According to r²SCAN, the (11-20) Sr2PdCuAs2 surface in P-6m2 (4.2 Å thin film) (remark: doubtful) has an electronic DOS in a window of about ±0.2 eV centered on the Fermi energy of 0.719 states/eV per atom. At the r²SCAN level, the (0001) surface of Fe7Ni2 in P-3m1 (21.9 Å film) shows an electronic DOS in a window of about ±0.2 eV centered on the Fermi energy of 0.657 states/eV per atom, a near-EF spin polarization of -60.78 % and a largest atomic spin magnetic moment of 3.037 μB. According to DFT-LDA, the (110) surface of YRhPdZn in F-43m (11.4 Å film) has an electronic DOS in a window of about ±0.2 eV centered on the Fermi energy of 0.458 states/eV per atom. At the HSE level, LaRhAgGa2 in P4/nmm shows an electronic DOS in a window of about ±0.2 eV centered on the Fermi energy of 0.433 states/eV per atom.